Calculated properties

According to SevenNet-l3i5+D3(BJ) (machine-learned potential), Na2TaBiO6 (space group R3) has a min. optical phonon freq. at Γ (imag. as negative) of 31.71 1/cm.